Computed values

GaCoIrV (space group F4̄3m, no. 216), Au_Co defect, 1 out of 8
functional: PET-OMat-S (machine-learned potential)
substitution energy E_sub: 1.45 eV